Computed values

formula, space group, theory, states at Fermi level with spin-orbit coupling [per eV per atom]
HfZrSn intermetallic, No. 189, DFT-r2SCAN, 0.47